Computed values

formula  symmetry  method  result
Rh3S8  R-3, no. 148  DFT-r2SCAN  calculated density 5.11 g/cm^3; formation energy with respect to competing phases -27 meV atom⁻¹; cohesion energy 4.12 eV/atom; Fermi-level density of states 0.41 per eV per atom
Hg3BeSe4  I-42m, no. 121  r2SCAN+rVV10  calculated density 7.58 g/cm^3; formation energy with respect to competing phases 38 meV atom⁻¹; cohesion energy 2.49 eV/atom
Ag8CuAs7Se16  P-1, no. 2  r2SCANh  calculated density 6.25 g/cm^3; formation energy with respect to competing phases 80 meV atom⁻¹
Zr3Cd3O  Fd-3m  r2SCAN+rVV10  calculated density 8.18 g/cm^3; formation energy with respect to competing phases 39 meV atom⁻¹; cohesion energy 4.46 eV/atom; Fermi-level density of states 0.54 per eV per atom
YIr2B2  Fddd, no. 70  DFT-r2SCAN  calculated density 11.28 g/cm^3; formation energy with respect to competing phases -20 meV atom⁻¹; cohesion energy 6.99 eV/atom; Fermi-level density of states 0.42 per eV per atom
Hf2ReGa  P4/mmm, no. 123  DFT-r2SCAN  calculated density 14.33 g/cm^3; formation energy with respect to competing phases -4 meV atom⁻¹; cohesion energy 6.30 eV/atom; Fermi-level density of states 0.18 per eV per atom
RbCdHfF7  Cmcm  DFT-r2SCAN  calculated density 5.28 g/cm^3; formation energy with respect to competing phases -4 meV atom⁻¹; cohesion energy 4.89 eV/atom
double perovskite NaLa2TaO6  -  DFT-r2SCAN  calculated density 6.93 g/cm^3; formation energy with respect to competing phases -5 meV atom⁻¹; cohesion energy 6.73 eV/atom